Calculated properties

We ran r²SCAN with semicore states on an O atom (bonded to 3 Ga at 1.82 to 1.97 Å) in glassy Ga2O3 (quenched structure 3, no defects) (remark: such values missed their lab check; a learned potential made the glass) and found that its quadrupole coupling C_Q of ¹⁷O is 5.25 MHz.